LiNi2Si in #225 | r²SCAN | DOS near EF (about ±0.4 eV) 0.538 states/eV per atom
SrRh2B2 in Fddd, O substituting for B, 1 in 12 | WC | DOS near EF (about ±0.4 eV) 0.291 states/eV per atom